Calculated properties

compound & space group & theory & result \\
\hline
ordered Na$_{2}$Si$_{0.5}$Ge$_{0.5}$S$_{2}$O & Cm, monoclinic & DFT (PBE) & hole conductivity effective mass (directional harmonic mean) 1.854 m₀; energy of mixing ΔE$_{mix}$ (reference states: Na$_{4}$SiGeO$_{6}$ and Na$_{4}$SiGeS$_{6}$, both in space group Cm) -35.93 meV atom⁻¹ \\
MoSSe & P6$_{3}$mc, hexagonal & PBE+D3(BJ) & formation energy from the elements -0.85 eV/atom \\